* ferroelectric orthorhombic (Pca2_1) Hf0.5Zr0.5O2(001) sandwiched between RuAl(110) electrodes under short-circuit conditions, 8 cation planes thick, ordered alloy, CsCl-type RuAl strained to fit the film, abrupt single-domain model, polarization counted from cubic fluorite, polarized from bottom to top, with one O moved from the film's outermost layer into the electrode at the top interface, one per 79 Å², neutral cell: r²SCAN+rVV10 (remark: not checked against measurements) distance from the moved O to the nearest O (after relaxation) 2.76 Å, distance from the moved O to the nearest Al (after relaxation) 1.81 Å